Calculated properties

We ran hybrid DFT (HSE06) on La3ThO5N [#164] and found that its static dielectric constant is 42.2.
We ran DFT (r2SCAN) on MgHfTeO6 [P42nm] and found that its shear modulus G is 97 GPa and its Young's modulus (Y) is 246 GPa.
We ran DFT (r2SCAN) on AlSbO4 [Cmm2] and found that its bulk modulus B0 is 223 GPa.
We ran Boltzmann equation in the hybrid HSE06 on Na4Tl4Al6Si6O24BrF [R3] and found that its HSE06 coherence fraction κC/(κP + κC) at 300 K is 47 %, its ratio of maximum to minimum directional lattice thermal conductivity at 300 K from the Boltzmann transport equation with HSE06 is 1.02, its smallest principal value of the HSE06 BTE lattice thermal conductivity tensor at 300 K is 1.26 W/(m K), its mean relative phonon linewidth at 300 K (HSE06) is 5.2 % and its orientationally averaged κph at T = 300 K from the BTE with HSE06 force constants is 1.28 W/(m K).